Calculated properties

[vdW-DF-cx] TiNbCSi (R3m), on the lattice of HfNbCSi: electronic density of states near the Fermi level (within about 0.2 eV) = 0.767 states/eV per atom, Fermi-surface average of vF = 3.204 10⁵ m/s